crystal & space group & theory & electrons' onset of fast impact ionisation by G0W0 [eV] & holes' onset of fast impact ionisation by G0W0 [eV] & lifetime of electrons 15 eV above the conduction bottom by G0W0 [fs] & computed band gap by G0W0, as the ionisation rates use it [eV] \\
\hline
Na₃Li₃BeS₄ & No. 186 & G0W0 from r2SCAN & 9 & 11.1 & 0.72 & 5.52 \\